Computed values

La3Au2N (space group Cmcm, #63) by r2SCAN => bulk modulus B0 66 GPa
Ba2MgIrO6 (space group Fm-3m) by r2SCAN => bulk modulus B0 134 GPa
Sc4AsS2 (space group Cmcm, #63) by r2SCAN => bulk modulus B0 98 GPa
La2SeS2 (space group P-3m1, #164) by r2SCAN+rVV10 => bulk modulus B0 62 GPa
Ca2Y (space group Cmcm, #63) by r2SCAN => bulk modulus B0 24 GPa
Ag6Ga2Al3 (space group R-3m, #166) by r2SCAN => bulk modulus B0 97 GPa
Co3Pd4 (space group C2/m, #12) by r2SCAN => bulk modulus B0 175 GPa
SrFeRhGe2 (space group I-4m2, #119) by r2SCAN => bulk modulus B0 78 GPa
CaNb2O4 (space group Pbcm, #57) by r2SCAN => bulk modulus B0 167 GPa
Ba4PtCu3 (space group Pmm2, #25) by r2SCAN => bulk modulus B0 20 GPa
YHfZn2 (space group P4/mmm) by r2SCAN => bulk modulus B0 91 GPa
B2 TbZn by r2SCAN => bulk modulus B0 64 GPa
Y2CoRuZn (space group Imm2, #44) by r2SCAN => bulk modulus B0 96 GPa
CrSnS3 (space group P21/m, #11) by r2SCAN+rVV10 => bulk modulus B0 44 GPa
Ca2MgGeN (space group P4/mmm) by r2SCAN => bulk modulus B0 67 GPa
BaCdSbF (space group P4/nmm, #129) by r2SCAN+rVV10 => bulk modulus B0 46 GPa
ZrPtZn5 (space group P4/mmm, #123) by r2SCAN => bulk modulus B0 114 GPa
Ag3(PO4)2 (space group P21/c, #14) by r2SCAN => bulk modulus B0 77 GPa
Y3MgFe (space group C2/m, #12) by r2SCAN => bulk modulus B0 42 GPa
CuPSe (space group Pnma, #62) by r2SCAN => bulk modulus B0 78 GPa
weberite-type Ag2MgInF7 by r2SCAN => bulk modulus B0 74 GPa
MgPtAu2 (space group P4/mmm, #123) by r2SCAN => bulk modulus B0 156 GPa
MgAg4 (space group C2/m, #12) by r2SCAN => bulk modulus B0 89 GPa
TbPdGa2 (space group Cmcm) by r2SCAN => bulk modulus B0 108 GPa
DyAl (space group Pbcm, #57) by r2SCAN => bulk modulus B0 69 GPa
Ti5RhIr4 (space group P4/mmm) by r2SCAN => bulk modulus B0 237 GPa
Sr2HfTiO6 (space group Fm-3m, #225) by r2SCAN => bulk modulus B0 182 GPa
NbSbO4 (space group P-1, #2) by r2SCAN => bulk modulus B0 64 GPa
ZrRhIn2 (space group I4/mmm, #139) by r2SCAN => bulk modulus B0 112 GPa
CaPd2Si2 (space group I4/mmm, #139) by r2SCAN => bulk modulus B0 114 GPa
BaPtZn3 (space group Imma, #74) by r2SCAN => bulk modulus B0 63 GPa
VW4Mo4 (space group Fmmm, #69) by r2SCAN => bulk modulus B0 287 GPa